{"compound": "bare amorphous Al2O3", "system": "surface Al atom (bonded to 4 O; 2.4 Å below the adsorbate-free surface's top heavy atom) beside intact adsorbed BCl3, coverage 0.90 per nm²", "method": "r2SCAN ΔSCF on r2SCAN+rVV10 geometries", "remark": "its lab check passed, but had no case like this; one small patch, and a learned potential made the glass; its calibration, in a metal, may not carry over; at best metastable, as a reacted form is lower; a bond of the surface opens", "core-level Al 2p3/2 binding energy (from the vacuum level of the adsorbate-free surface, calibrated to one measured line) [eV]": 80.22}
{"compound": "bare Al(111)", "system": "surface Al atom (bonded to 3 Al, and to 3 F of the adsorbate; 1.2 Å above the adsorbate-free surface's top heavy atom) beside the adsorbed product of the step WF5* → WF4* + F* (earlier: WF6 dissociates at its bond to F), coverage 0.91 per nm²", "method": "r2SCAN ΔSCF on r2SCAN+rVV10 geometries", "remark": "its lab check passed, but had no case like this; not fully relaxed in its magnetic state; may be in another magnetic state; the product may have lower forms", "core-level Al 2p3/2 binding energy (from the Fermi level, calibrated to one measured line) [eV]": 74.58, "core-level Al 2p3/2 binding-energy shift (relative to the substrate's own line) [eV]": 1.93, "initial-state part of the Al 2p3/2 shift (relative to the substrate's own line) [eV]": 1.41, "final-state (screening) part of the Al 2p3/2 shift (relative to the substrate's own line) [eV]": 0.52}
{"compound": "bare Ag(111) slab", "system": "Al atom (in C2H6Al; bonded to 2 C, and to 3 Ag of the surface) of the adsorbed product of the step AlMe3 → AlMe2* + Me*, adsorbed at a surface density of 0.87 × 10¹⁴ per cm²", "method": "RPBE ΔSCF on r2SCAN+rVV10 geometries", "remark": "its lab check passed, but had no case like this; its calibration, in a metal, may not carry over; the product may have lower forms", "core-level Al 2p3/2 binding energy (from the Fermi level, calibrated to one measured line) [eV]": 72.80}
{"compound": "bare (10-10) face of GaN", "system": "Al atom (in AlCl2; bonded to 2 Cl, and to 2 N and Ga of the surface) of reacted AlCl3 (split into AlCl2 (on Ga and N) and Cl (on Ga)), adsorbed at a surface density of 1.01 × 10¹⁴ per cm²", "method": "PBEsol ΔSCF on r2SCAN+rVV10 geometries", "remark": "its lab check passed, but had no case like this; its calibration, in a metal, may not carry over; other products may be lower", "core-level Al 2p3/2 binding energy (from the vacuum level of the adsorbate-free surface, calibrated to one measured line) [eV]": 79.57}
{"compound": "bare Pt(111)", "system": "Al atom (in CH3Al; bonded to C, and to 3 Pt of the surface) of reacted AlMe3 (split into CH3Al (on Pt) and 2 × CH3 (on Pt)), coverage 0.94 per nm²", "method": "PBEsol ΔSCF on r2SCAN+rVV10 geometries", "remark": "its lab check passed, but had no case like this; its calibration, in a metal, may not carry over; other products may be lower", "core-level Al 2p3/2 binding energy (from the Fermi level, calibrated to one measured line) [eV]": 72.42}
{"compound": "bare (10-10) face of AlN", "system": "surface Al atom (bonded to 3 N, and to C of the adsorbate; 0.2 Å above the adsorbate-free surface's top heavy atom) beside reacted SiMe3(NHSiMe3) (split into C5H16NSi2 (on Al and N) and CH3 (on Al)), adsorbed at a surface density of 0.59 × 10¹⁴ per cm²", "method": "r2SCAN ΔSCF on r2SCAN+rVV10 geometries", "remark": "its lab check passed, but had no case like this; its calibration, in a metal, may not carry over; other products may be lower", "core-level Al 2p3/2 binding energy (from the vacuum level of the adsorbate-free surface, calibrated to one measured line) [eV]": 77.88}
{"compound": "Si(111):F with a single F on every topmost Si atom", "system": "Al atom (in C2H6AlCl; bonded to 2 C and Cl, and to F of the surface) of reacted AlMe2Cl (turned into C2H6AlClF (with F from the slab, on Si)), adsorbed at a surface density of 0.87 × 10¹⁴ per cm²", "method": "PBEsol ΔSCF on r2SCAN+rVV10 geometries", "remark": "its lab check passed, but had no case like this; an idealized termination; its calibration, in a metal, may not carry over; other products may be lower", "core-level Al 2p3/2 binding energy (from the vacuum level of the adsorbate-free surface, calibrated to one measured line) [eV]": 79.46}
{"compound": "α-cristobalite SiO2(101) with OSiMe3 and OH coverages of 2.4 and 2.4 nm⁻²", "system": "Al atom (bonded to C and 2 Cl, and to O of the surface) of intact adsorbed AlMeCl2, adsorbed at a surface density of 0.61 × 10¹⁴ per cm²", "method": "PBEsol ΔSCF on r2SCAN+rVV10 geometries", "remark": "its lab check passed, but had no case like this; one of several forms of this termination; its calibration, in a metal, may not carry over", "core-level Al 2p3/2 binding energy (from the vacuum level of the adsorbate-free surface, calibrated to one measured line) [eV]": 79.18}